Simulation summary

PBEsol predicts that P at the symmetric tilt GB in hcp Ru with boundary plane (20-21) and tilt axis [1-210] (boundary loaded with 1.39 solute atoms per nm²) (remark: the same calculation in r2SCAN missed its lab check) has a ΔE_seg of the lowest-energy segregation site vs. the most stable bulk Ru site (negative = favourable) of -1.32 eV.